Computed values

With DFT (PBE), we obtain for CaF2-type PtGa₂ ((001) in-plane biaxial strain of +1.6%) a density of states within about 0.2 eV of the Fermi energy of 0.427 states/eV per atom, an average band velocity magnitude at EF of 9.662 10⁵ m/s, an E(ε) − E(0) of 2.305 meV atom⁻¹ and a mean in-plane stress σ∥ (positive = tensile) of 1.446 GPa.
Calculations on Pd₃Pt₃Si₂ [Pmmm, orthorhombic] with rSCAN yield a density of states within about 0.2 eV of the Fermi energy of 0.302 states/eV per atom.
With SCAN, we obtain for Pt6AgIn [P4/mmm] a density of states within about 0.2 eV of the Fermi energy of 0.881 states/eV per atom.
Calculations on YMoPt₂ [Amm2, orthorhombic] with SCAN (remark: doubtful: the average over energy may be far from the value at the Fermi level itself, and can even change the other way) yield a density of states within about 0.2 eV of the Fermi energy of 0.584 states/eV per atom and an average band velocity magnitude at EF of 2.897 10⁵ m/s.
Experimentally, Ni (Fm-3m) has a shear modulus of 75.8 GPa (polycrystal, 293 K, soft), a Young's modulus of 207 GPa (bulk) and a C11 of 248.1 GPa (fcc, 298 K). With DFT (PBE), we obtain for nickel (Ni) a density of states within about 0.2 eV of the Fermi energy of 1.708 states/eV per atom, an average band velocity magnitude at EF of 2.749 10⁵ m/s, a near-EF spin polarization of -79.62 %, a Voigt–Reuss–Hill shear modulus of 93.30 GPa, a modulus of elasticity (Hill average) of 241.7 GPa and a single-crystal elastic constant C11 of 274.1 GPa.
With DFT (PBEsol), we obtain for Fe₆PtCo [P4/mmm, tetragonal] a density of states within about 0.2 eV of the Fermi energy of 0.646 states/eV per atom, a near-EF spin polarization of -36.17 % and a max. atomic spin moment ms of 2.685 μ_B.
With DFT (PBE), we obtain for Nb2PAs [P-6m2] (on the lattice of Cr2PAs) a density of states within about 0.2 eV of the Fermi energy of 0.496 states/eV per atom and an average band velocity magnitude at EF of 5.483 10⁵ m/s.
Calculations on Ga₄As₃Bi [Pmm2, orthorhombic] ((001) in-plane biaxial strain of -1.5%) with DFT (r2SCAN) yield a density of states within about 0.2 eV of the Fermi energy of 0.008 states/eV per atom, an E(ε) − E(0) of 4.018 meV atom⁻¹ and a mean in-plane stress σ∥ (positive = tensile) of -1.691 GPa.
Calculations on L12 PtAu₃ (uniaxial strain ε = -0.5% along [111]) with DFT (PBEsol) (remark: doubtful: the k-mesh, or the interpolation on it, may be too coarse) yield a density of states within about 0.2 eV of the Fermi energy of 0.467 states/eV per atom and an average band velocity magnitude at EF of 6.850 10⁵ m/s.
Calculations on BaLu₂Zr [P6̄m2, hexagonal] with PBE+SOC yield a density of states within about 0.2 eV of the Fermi energy of 1.176 states/eV per atom and an average band velocity magnitude at EF of 2.574 10⁵ m/s.
With DFT (PBE), we obtain for LaPd2 [P6/mmm] a density of states within about 0.2 eV of the Fermi energy of 0.603 states/eV per atom and an average band velocity magnitude at EF of 4.192 10⁵ m/s.
Calculations on NbWO₄ [Cmmm, orthorhombic] (uniaxial strain ε = -0.8% along [100]) with DFT (PBEsol) (remark: doubtful: the average over energy may be far from the value at the Fermi level itself, and can even change the other way) yield a density of states within about 0.2 eV of the Fermi energy of 0.473 states/eV per atom.